At the transition-state theory on HSE06-D3(BJ)//r2SCAN+rVV10 level, the reaction O-H* + Ru(tmm)(CO)3 → O-Ru(CO)3(tmm·H)* (Ru(tmm)(CO)3 = tricarbonyl(trimethylenemethane)ruthenium) at a full inhibitor layer of trimethoxy(propyl)silane (bound by Si(nPr)(OMe)3 + H* → SiC5H13O2* + CH4O; 2.8 per nm²) on amorphous SiO2 with 4.1 OH per nm² (1.45 nm² cell, gas at 10 Pa) (remark: not checked against measurements; an upper limit; from a constrained structure, not a true saddle; one patch of a glass that a learned potential made; the final products' energy is unknown; the slab has a lower form; the true top may be higher; with estimated vibrations) shows a log10 of the net rate per site in s⁻¹ at 150 °C, ignoring competing reactions of -24.5, a log10 of the net rate per site in s⁻¹ at 250 °C, ignoring competing reactions of -20.1 and a log10 of the net rate per site in s⁻¹ at 350 °C, ignoring competing reactions of -17.2.
At the transition-state theory on optB88-vdW//r2SCAN+rVV10 level, the reaction [C4H11N]* + MoCl5 → [C4H11N]·MoCl5 at a full inhibitor layer of butylamine (bound by BuNH2 → C4H11N*; 1.7 per nm²), less one molecule per cell, on amorphous Si3N4 with 4.3 NH2 and 4.3 NH per nm² (1.16 nm² cell, gas at 10 Pa) (remark: not checked against measurements; its edge-sharing tetrahedra may be unusually reactive; one patch of a glass that a learned potential made; the slab has a lower form; with estimated vibrations) shows a log10 of the net rate per site in s⁻¹ at 250 °C, ignoring competing reactions of -7.3, a log10 of the net rate per site in s⁻¹ at 400 °C, ignoring competing reactions of -3.3 and a log10 of the net rate per site in s⁻¹ at 550 °C, ignoring competing reactions of -2.9.
At the transition-state theory on optB88-vdW//r2SCAN+rVV10 level, the reaction HfCl4 → HfCl3* + Cl* at a full inhibitor layer of 1-hexyne (bound by BuCCH → C6H9* + ½ H2; 6.3 per nm²) on Ru (0001), bare (10 Pa gas pressure, 1.57 nm² cell) (remark: not checked against measurements; from a constrained structure, not a true saddle; the final products' energy is unknown; the inhibitors move aside, over an unknown barrier; with estimated vibrations) shows a log10 of the net rate per site in s⁻¹ at 150 °C, ignoring competing reactions of -73.5, a log10 of the net rate per site in s⁻¹ at 250 °C, ignoring competing reactions of -59.6 and a log10 of the net rate per site in s⁻¹ at 350 °C, ignoring competing reactions of -50.1.
According to transition-state theory on HSE06-D3(BJ)//r2SCAN+rVV10, the reaction O-H* + MoCl5 → O-MoCl4* + HCl at a full inhibitor layer of hexanethiol (bound by HexSH + OH* → C6H13S* + H2O; 4.5 per nm²) on a-Al₂O₃ (7.2 OH/nm²) (10 Pa gas pressure, 1.11 nm² cell) (remark: not checked against measurements; from a constrained structure, not a true saddle; its electronic state is in doubt; one patch of a glass that a learned potential made; the slab has a lower form; with estimated vibrations) has a log10 of the net rate per site in s⁻¹ at 250 °C, ignoring competing reactions of -18.2, a log10 of the net rate per site in s⁻¹ at 400 °C, ignoring competing reactions of -14.7 and a log10 of the net rate per site in s⁻¹ at 550 °C, ignoring competing reactions of -12.4.
According to transition-state theory on r2SCAN+rVV10, the reaction O-H* + Hf(NMe2)4 → O-Hf(NMe2)3* + HNMe2 (Hf(NMe2)4 = tetrakis(dimethylamido)hafnium) at a full inhibitor layer of chlorotrimethylsilane (bound by SiMe3Cl + H* → SiC3H9* + HCl; 2.5 per nm²), less one molecule per cell, on a-HfO₂ (6.7 OH/nm²) (10 Pa gas pressure, 1.19 nm² cell) (remark: not checked against measurements; from a constrained structure, not a true saddle; one patch of a glass that a learned potential made; with estimated vibrations) has a log10 of the net rate per site in s⁻¹ at 150 °C, ignoring competing reactions of 4.1, a log10 of the net rate per site in s⁻¹ at 250 °C, ignoring competing reactions of 4.1 and a log10 of the net rate per site in s⁻¹ at 350 °C, ignoring competing reactions of 3.6.
According to transition-state theory on r2SCAN+rVV10, the reaction [C2H6N]* + HfCp2Me2 → Me* + [C2H6N]Hf(C5H5)2Me (HfCp2Me2 = bis(cyclopentadienyl)dimethylhafnium) at a full inhibitor layer of bis(dimethylamino)dimethylsilane (bound by SiMe2(NMe2)2 → SiC4H12N* + C2H6N*; 1.3 per nm²) on bare W(110) (1.48 nm² cell, gas at 10 Pa) (remark: not checked against measurements; with estimated vibrations) has a log10 of the net rate per site in s⁻¹ at 150 °C, ignoring competing reactions of -18.1, a log10 of the net rate per site in s⁻¹ at 250 °C, ignoring competing reactions of -15.4 and a log10 of the net rate per site in s⁻¹ at 350 °C, ignoring competing reactions of -13.5.